crystal  symmetry  system  method  remark  result
SrCa3Hf4O12  Pm  interstitial H, in the growth that favours it most  r2SCAN with HSE06 band edges  -  ΔEf(q = +1) with the Fermi energy at the VBM -2.06 eV; ΔEf(q = -1) with the Fermi energy at the VBM 6.63 eV
Cu5O2(AsO4)2  P-1  (111) surface, ending in O over O  r2SCAN  -  O surface-atom displacement along the outward normal, referenced to the slab center 0.05 Å
trigonal BaBiSbO₆  P3̄1c  Sn at the Bi position (Sn(Bi)), assuming phase equilibrium with the bulk decomposition products  r2SCAN with HSE06 band edges  further charges may be stable  formation energy ΔEf with the Fermi level at the center of the bandgap 1.22 eV
alpha-strontium aluminate  -  Cr at the Al position (Cr(Al)), crystallographic site 2a located at 0.22, 0.32, 0.71  r2SCAN with HSE06 band edges  -  full width at half maximum of the emission band at 300 K for hole capture at charge 0 0.83 eV
trigonal SrCoRuO₆  P312  (112̄0) facet, top layer 2 O, then O  r2SCAN+U  -  sphere-integrated magnetisation of the outermost ruthenium atoms 0.01 μ_B
cubic Co₃FeS₄  P4̄3m  (1 1 0) facet, top layer a half layer of Co₂S₂, then CoFeS₂  r2SCAN  -  γ_surf 0.62 J/m2
monoclinic AgAsSeS  Pm  (0 0 1) facet, top layer Ag, then S and, on the other side, top layer Se, then As  r2SCAN  -  average surface energy 0.27 J/m2; tensile surface stress averaged over both faces and all in-plane directions -0.1 N/m
rhombohedral barium titanate  -  Co at an interstitial site (Coᵢ)  r2SCAN with HSE06 band edges  further charges may be stable  no. of unpaired electrons for defect charge +4 3; no. of unpaired electrons for defect charge +3 2; no. of unpaired electrons for defect charge +2 1; no. of unpaired electrons for defect charge +1 0.00